Simulation summary

| Formula | System | Method | Remark | Result |
|---|---|---|---|---|
| clean GaN(10-10) | C atom (in C5HF6O2; bonded to O and 2 C, and to N of the surface) of reacted hexafluoroacetylacetone (enol) (split into C5HF6O2 (on Ga and N) and H (on N)), adsorption density 1.01 nm⁻² | r2SCAN ΔSCF on r2SCAN+rVV10 geometries | its lab check passed, but had no case like this; other products may be lower | binding energy E$_{b}$ of the carbon 1s level with respect to the vacuum level of the surface without adsorbates (calibrated to one measured line) 292.60 eV |
| dissociation of adsorbed H$_{2}$ into 2 H adatoms on Mo(110) with CH$_{2}$CHCHCH$_{2}$ preadsorbed at 1.8 nm⁻² | A = 1.12 nm² | rev-vdW-DF2 | not checked against measurements; the layer has a lower arrangement that the search missed | reaction energy E$_{rxn}$, non-interacting separate adsorbates -1.16 eV |
| bilayer of GaSe-type GaInSe2 (Se-In-Ga-Se from the bottom) on SnSe2 with its upper layer shifted 1/6 of the cell's long diagonal from AbC CbbC stacking | site letters ordered from the bottom, upper-case letters for anions, strained to a shared in-plane lattice, AbC AccA configuration at 1/3 | r2SCAN+rVV10 | not checked against measurements | energy relative to AbC AccA stacking 49.08 meV per unit cell; interlayer separation measured between the facing planes of atoms 3.562 Å; change in electrostatic potential from the bottom vacuum to the top vacuum 293.3 mV |
| the reaction Al(C2H5)(dmap)* → Al(dmap)* + C2H5* on Al-terminated NiAl(100) | dmap: 1-dimethylamino-2-propoxide | harmonic transition-state theory on RPBE//rev-vdW-DF2 | the barrier may be far too high, as the path may not begin at the reactant's lowest pose; no saddle, as the path falls straight to the products | 200 °C forward rate constant, log10(k/s⁻¹) 9.3; 300 °C forward rate constant, log10(k/s⁻¹) 9.8; 400 °C forward rate constant, log10(k/s⁻¹) 10.2; log10 of the reverse reaction rate per site in s⁻¹ at unit coverages and 300 °C 4.8 |